Simulation summary

hydroxylated wurtzite ZnO(0001), with 5.6 bridging OH per nm², surface Zn atom (bonded to 3 O, and to O of the adsorbate; 1.2 Å below the adsorbate-free surface's top heavy atom) beside the adsorbed product of the step O-Sn(NMe2)3* + H2O → O-Sn(NMe2)2(OH)* + HNMe2 (earlier: Sn(NMe2)4 binds at O-H and loses NMe2 as HNMe2), coverage 0.92 per nm² / PBEsol ΔSCF on r²SCAN+rVV10 geometries (remark: its lab check passed, but had no case like this; the slab has an unscreened polarization field; the slab's own field lowers the top's lines by roughly 0.2 eV against the substrate's; the product may have lower forms) / Zn 2p3/2 chemical shift referenced to the substrate's own Zn 2p3/2 line 0.01 eV
bare zinc-blende ZnS(110), surface Zn atom (bonded to 3 S, and to Br of the adsorbate; 0.1 Å below the adsorbate-free surface's top heavy atom) beside reacted HBr (split into Br (on Zn) and H (on S)), coverage 0.82 per nm² / HSE06 ΔSCF on r²SCAN+rVV10 geometries (remark: its lab check passed, but had no case like this; other products may be lower) / Zn 2p3/2 chemical shift referenced to the substrate's own Zn 2p3/2 line -0.50 eV